crystal	space group	system	functional	remark	result
Zr4NiCo	I422	-	DFT-PBEsol	-	volume 18 Å³ per atom
SrCaAuSb	F-43m	-	LDA (VWN)	-	theoretical band gap 0.4 eV
LaPdIrGe2	I-4m2	-	N12	-	volume 18 Å³ per atom
InTaO4	Cmmm	-	HISS	-	theoretical smallest direct gap 5.090 eV
TaCu3	Pm-3m	-	WC	without LO-TO splitting	highest zone-center phonon 185 cm⁻¹
TiSSe	P3m1	-	HSE06+D3(BJ)	doubtful: it includes the strain energy of another functional's geometry	formation energy -1.4 eV per atom
In6NP2As3	P3m1	-2% isotropic strain within the (0001) plane	PET-OMAD-S (machine-learned potential)	-	volume 24 Å³ per atom
CaSnCl4	C2/m	-	DFT (r2SCAN)	doubtful: it includes the strain energy of another functional's geometry	formation energy -1.9 eV per atom